At the r²SCAN+rVV10 level, the band of the rock of CH3 bonded to Si (the highest in wavenumber of 3 such; 3 modes per cell) at the reacting site after the step O-H* + SiMe3(NMe2) → O-SiMe3* + HNMe2 on a-HfO2 surface at a coverage of 6.7 OH/nm² (cell area 1.2 nm²) (remark: one small patch, and a learned potential made the glass; the product may have lower forms) shows a share of the named motion in the band of 76 %.

At the LC-ωPBE-D3(BJ)/SMD//B3LYP-D4 level, the aqueous cleavage of the Si-H bond of SiH(SiH3)F-H (a cluster model of silicon) by OH⁻ (3 further explicit waters, etchant at 1 mol/L, an alternative to the lowest path found, associative path) (remark: this method missed its lab check; rough, as a constrained structure stands in for a saddle) shows a Gibbs energy barrier at 25 °C (largest rise from the reactants or any minimum reached first) of 54.5 kJ/mol.

At the PBEsol level, Hf on Y's site next to a vacancy of Y in cubic Y2O3 (Ia-3) (in the lowest form on its migration path) (remark: a rival form or path lies close; not checked against measurements) shows a lowest principal value of the elastic dipole (positive if it expands the crystal) (charge -2, Fermi level at the valence band top) of -3.1 eV, a middle principal value of the elastic dipole (positive if it expands the crystal) (charge -2, Fermi level at the valence band top) of 0.8 eV and a highest principal value of the elastic dipole (positive if it expands the crystal) (charge -2, Fermi level at the valence band top) of 8.7 eV.

At the ωB97M-V//ωB97X-D3(BJ) level, the encounter complex of the gas-phase protolysis V(N(CH3)2)4 + HCOOH → V(N(CH3)2)3(HCOO) + HN(CH3)2 (doublet spin state) (remark: not checked against measurements) shows an enthalpy at 298 K relative to the separated reactants of -40.6 kJ/mol.

At the HSE06-D3(BJ)//r²SCAN+rVV10 level, the reaction O-V(NEtMe)3* + H2O → O-V(NEtMe)2(OH)* + HNEtMe (co-reactant's ligand exchange; following O-H* + V(NEtMe)4 → O-V(NEtMe)3* + HNEtMe; the grafted V is bonded to one O of the surface) on hydroxylated α-cristobalite SiO2(101) with 4.9 single silanols per nm² (1.63 nm² surface cell) (remark: not checked against measurements) shows an adsorption energy before reaction (negative if bound) of -0.65 eV, a reaction energy (from the separated reactants to the separated products) of -0.12 eV, a reaction energy (from the separated reactants to the separated products, at the best site found) of -0.39 eV, a reaction energy (from the separated reactants to the adsorbed products, before desorption) of -0.67 eV and a desorption energy of the gaseous product of 0.54 eV.

According to DD-PBE0 on HSE06 geometries, Ir_Ga in zinc-blende gallium monoarsenide (charge +1, spin 1/2, about C3v symmetry, nucleus: As with 4 Ga at 2.45 to 2.46 Å, 6.22 Å from the atom with the most spin, mean of 3 alike) (remark: sensitive to the k-mesh; the isotropic part lacks core polarization) has an isotropic ⁷⁵As hyperfine coupling a of 43.5 MHz and an axial ⁷⁵As hyperfine coupling b (A∥ = a + 2b) of 5.85 MHz.

According to r2SCAN, Ti migration by the vacancy mechanism in Ni2Al3 (P-3m1) (on Ni's site, paired with a vacancy of Ni, rich limits set by the pure elements or spontaneous vacancies, ignoring other compounds) (remark: this method missed its lab check; an upper bound; diffusion in real samples may be far faster) has an activation energy of diffusion with equilibrium vacancies (Ni-rich) of 3.22 eV and an activation energy of diffusion with equilibrium vacancies (Al-rich) of 1.63 eV.

According to r²SCAN on r²SCAN+rVV10 geometries, a freestanding (010)-oriented ZrO2 thin film 6 cation layers thick, cut from the ferroelectric orthorhombic Pca2_1 phase (P ∥ c, 1 × (O → 2 Cl) per face, 27 Å² cell) (remark: not checked against measurements; the bare film is only metastable) has an energy change from the bare film (per O replaced by 2 Cl, taking up HCl and giving off H2O, negative if favorable) of -1.472 eV.